Calculated properties

strontium zirconium hafnium oxide (Sr2ZrHfO6) (Fm-3m, #225) by HSE06 hybrid DFT (remark: doubtful) -> orientationally averaged effective hole mass (harmonic average) 1.228 m0
calcium magnesium hafnium oxide (CaMg2Hf9O3) (P-3m1, #164) by MACE-MPA-0 (machine-learned potential) -> elastic constant C44 54.49 GPa, Voigt-Reuss-Hill Poisson ratio ν_VRH 0.280, longitudinal wave velocity of the polycrystalline aggregate 4.269 km/s, polycrystalline shear wave velocity 2.359 km/s, θD from the mean sound velocity 297.3 K
UAl2 (Fd-3m), +1% uniaxial strain along [001] by HSE06 hybrid DFT -> total magnetic moment per atom 1.08 Bohr magnetons per atom
hafnium tin sulfide (HfSnS4) (C2/m, #12) by LAK (remark: doubtful: it includes the strain energy of another functional's geometry) -> E_f -1.12 eV/atom
C16H28CuN2O2 (C2/c, #15), -2.25% (100) biaxial strain by HSE06+D3 -> calculated band gap Eg 2.85 eV
Rh3Ni5 (I-4m2) by DFT-LDA -> DOS near EF (about ±0.2 eV) 1.847 states/eV per atom, spin polarisation in the vicinity of the Fermi level -17.94 %, maximum site-projected spin moment 0.486 μB
GaY3N4 (C2/m) by SevenNet-l3i5 (machine-learned potential) -> volume per atom 13.7 Å³/atom
Br3Cs2I2In3 (C2/m, #12) by DFT-LDA -> calculated band gap Eg 1.54 eV